[SG4] ZnCdSi₂P₃As (P1, no. 1) (remark: doubtful: it includes the strain energy of another functional's geometry): ΔEf = -0.18 eV per atom
[HSE06] ZrAlGa₂ intermetallic (P4/mmm, no. 123): ΔEf = -0.52 eV per atom
[vdW-DF-cx] BaLaZr2O6 (P4/mmm) (remark: doubtful: it includes the strain energy of another functional's geometry): ΔEf = -3.51 eV per atom
[r2SCAN+rVV10] TaSnSSe₃ (P3m1, no. 156): ΔEf = -0.56 eV per atom
[TM] Rh₇In intermetallic (Fm3̄m, no. 225): ΔEf = -0.10 eV per atom
[BEEF-vdW] hafnium titanium carbide Hf₂Ti₂C₃ (I4/mmm, no. 139) (remark: doubtful: it includes the strain energy of another functional's geometry): ΔEf = -0.76 eV per atom
[r²SCAN] Pt6Te3Se (R3): ΔEf = -0.22 eV per atom
[rVV10] WVSe₂Te₂ (P3m1, no. 156): ΔEf = -0.31 eV per atom
[OFR2] Mg₂Pd₃Sn₂ intermetallic (R3m, no. 160): ΔEf = -0.62 eV per atom
[PBEsol] LiGeP (R3m, no. 160): ΔEf = -0.33 eV per atom
[r²SCAN] titanium zinc arsenide Ti₆Zn₂As (P6̄2m, no. 189): ΔEf = -0.40 eV per atom
[LDA] La₃AuGa₂ intermetallic (P4/mmm, no. 123): ΔEf = -0.61 eV per atom
[SCAN+rVV10] niobium vanadium oxide NbV₃O₁₀ (Pm, no. 6): ΔEf = -2.63 eV per atom
[HSE06] NiSn intermetallic (Cmcm, no. 63): ΔEf = -0.19 eV per atom [observed: NiSn (phase not stated): formation enthalpy -62.7 kJ/mol (298 K)]
[MS-PBEl] Ag₂In₂SeSTe₂ (P1, no. 1): ΔEf = -0.32 eV per atom
[r2SCAN+D3(BJ)-ATM] ordered ZnS₀.₆Te₀.₄ (R3m, no. 160) (remark: doubtful: it includes the strain energy of another functional's geometry): ΔEf = -0.76 eV per atom
[r²SCAN] V₃Fe intermetallic (Pm3̄n, no. 223): ΔEf = -0.06 eV per atom
[PET-OMat-S+D3(BJ) (machine-learned potential)] GaAl3N3P (Amm2): ΔEf = -0.87 eV per atom
[r²SCAN] Ag₅Pb intermetallic (R32, no. 155): ΔEf = 0.06 eV per atom
[PBEsol] ordered BaAs₀.₅P₃.₅ (P1, no. 1): ΔEf = -0.43 eV per atom
[PET-OMat-S (machine-learned potential)] cobalt indium boride Co₃In₂B₂ (Cmmm, no. 65): ΔEf = -0.02 eV per atom
[BEEF-vdW] WVGe₂Si₂ (Cm, no. 8) (remark: doubtful: it includes the strain energy of another functional's geometry): ΔEf = -0.15 eV per atom
[PET-OMAD-S (machine-learned potential)] antifluorite Li₂S (Fm3̄m, no. 225): ΔEf = -1.36 eV per atom [observed: formation enthalpy -106.7 kcal/mol (298 K)]
[HSE06] VTaSi (P4/nmm): ΔEf = -0.24 eV per atom